Simulation summary

With LAK, we obtain for the (100) surface of GeSiO4 (Pmn21) (8.3 Å film) an ionization potential of 7.29 eV. With HSE06, we obtain for a two-dimensional crystal of Ga₄In₂SeS₅ a CBM depth below vacuum of 3.74 eV. Calculations on a neutral Si vacancy (5-fold site) in LaIrSi3 (I4mm) (45-atom cell, from the pure elements) with optB86b-vdW (remark: doubtful: it includes the strain energy of another functional's geometry) yield a ΔE_f of 2.15 eV. Calculations on the (111) surface of diamond cubic Si (Fd-3m) (6.3 Å film, hydrogen-capped) with PBEsol yield a CBM depth below vacuum of 3.58 eV. With PBEsol, we obtain for a (11-20)-oriented surface of Sn₂CuAu (P-3m1) (8.5 Å thick film) a ⟨d_NN⟩ of 2.647 Å, a z_max − z_min of the slab's atomic positions of 6.371 Å and a minimum interatomic distance of 2.616 Å. With PBE, we obtain for Bi substituting for Si in HfSiN2O (P21) (1 in 6) a substitution energy E_sub of 6.45 eV. With LDA, we obtain for ordered In₀.₇₅Al₀.₂₅N (Cm) an enthalpy of formation of -0.69 eV atom⁻¹. Calculations on a neutral H interstitial in Mg3ZnIn2 (P-62m) (36-atom cell) with PBEsol yield a density of states N(E) averaged over approximately E_F ± 0.4 eV of 0.395 states/eV per atom. With PBEsol, we obtain for Sn₂Zn₂As₃P (C2) a frequency of the highest optical mode at Γ in the computed cell of 320.6 cm-1 and an excess enthalpy over a mechanical mixture of I-42d ZnSnAs₂ and I-42d ZnSnP₂ of 1.988 meV/atom. With PET-OMat-S (machine-learned potential), we obtain for a neutral missing Si atom in InScSi₂O₇ (C2) (vs. pure elements, 33 atoms/cell) a ΔE_f of 14.64 eV. Calculations on RbCsS₃ (Cmc2₁) with PBE yield an enthalpy of formation of -0.83 eV atom⁻¹. With PET-MAD-S 1.6 (machine-learned potential), we obtain for the (11-20) surface of BeGeAs2 (R3m) (3.8 Å film) a specific surface energy of 0.68 J m-2. Calculations on the (010) surface of CuInSSe (Cc) (8.1 Å film) with revPBE+D3(BJ) yield an ionization potential of 4.88 eV. Calculations on Al substituting for Si (site 6 of 7) in MoW₃GeSi₇ (Pm) (x_Al = 7.14%) with r2SCAN yield a density of states N(E) averaged over approximately E_F ± 0.4 eV of 0.206 states/eV per atom. With PET-OMAD-S (machine-learned potential), we obtain for In2PSb (R3m) an isotropic shear modulus μ (Hill approximation) of 21.45 GPa, an E_Hill of 56.28 GPa, a C11 of 81.70 GPa, a C12 of 32.83 GPa, a C13 of 31.84 GPa and a C33 of 93.11 GPa. With r2SCAN+rVV10, we obtain for a slab model of the (10-10) surface of AlAs (≈14 Å thick, As → P substitution at the outermost As sites) a CBM depth below vacuum of 3.80 eV. With PBEsol, we obtain for Ti₅CN₄ (I4/m) a density of states N(E) averaged over approximately E_F ± 0.4 eV of 0.378 states/eV per atom. With r2SCAN, we obtain for a neutral missing P atom in B₂PN (P-4m2) (periodic cell with 32 atoms) a theoretical widest DOS gap near the Fermi level E_F of 0.947 eV and a theoretical E_LUMO − E_HOMO of 0.000 eV. With PBE+D3(BJ), we obtain for a two-dimensional crystal of 1T-TaS₂ (thickness 1 layer) a density of states N(E) averaged over approximately E_F ± 0.2 eV of 0.496 states/eV per atom. With PBE, we obtain for GeSi₄C (Cm) a lattice parameter along the a axis of 12.12 Å, a unit-cell parameter b of 3.595 Å and a lattice parameter c of 5.173 Å. Calculations on a (100)-oriented surface of Si₅C₃Ge₂ (C2) (15.3 Å thick film) with PBEsol yield a ⟨d_NN⟩ of 2.014 Å, a z_max − z_min of the slab's atomic positions of 15.15 Å and a minimum interatomic distance of 1.863 Å. Calculations on the (010) surface of Sc2Sb2SeTe5 (Cm) (4.0 Å film) with HSE06 yield a theoretical direct gap E_g,dir of 1.605 eV. Calculations on the (001) surface of IrTe2 (Pa-3) (13.1 Å film) with vdW-DF-cx (remark: doubtful: it includes the strain energy of another functional's geometry) yield a specific surface energy of 0.79 J m-2. Calculations on Ga substituting for Al in Al₂Ta₃Ti₃C₄ (P-3m1) (x_Ga = 25%) with PBE yield a density of states N(E) averaged over approximately E_F ± 0.4 eV of 0.294 states/eV per atom. Calculations on a (11-20)-oriented surface of PtPdF₆ (R-3) (7.9 Å thick film) with r2SCAN yield a CBM depth below vacuum of 7.95 eV. Calculations on Pb substituting for Al in Al₂ScAs₃ (P-6m2) (x_Pb = 25%) with PBEsol yield a lattice parameter along the a axis of 3.789 Å, a lattice parameter c of 9.729 Å, an average distance from the dopant site to its 8 nearest neighbors of 3.146 Å and an atomic volume change ΔΩ/Ω_0 of 7.692 %. Calculations on CsHF₂ (I4/mcm) with LDA yield a theoretical electronic band gap of 6.42 eV. With r2SCAN, we obtain for Zn₂Cd₃MgS₆ (C2) (remark: doubtful: it includes the strain energy of another functional's geometry) an enthalpy of formation of -0.98 eV atom⁻¹. With MACE-MPA-0 (machine-learned potential), we obtain for ZrTiSi4 (Amm2) an enthalpy of formation of -0.60 eV atom⁻¹. With PBEsol, we obtain for the (001) surface of alpha-Sr2CrO4 (I4/mmm) (6.3 Å film) a net magnetic moment μ of 0.28 μ_B/atom. With rev-vdW-DF2, we obtain for P substituting for S (next to 3 Sb) in SbNbS₄ (P-6m2) (1/16 substitution) a density of states N(E) averaged over approximately E_F ± 0.4 eV of 0.533 states/eV per atom. Calculations on ReNbSi (P-62m) with r2SCAN yield a density of states N(E) averaged over approximately E_F ± 0.4 eV of 0.542 states/eV per atom.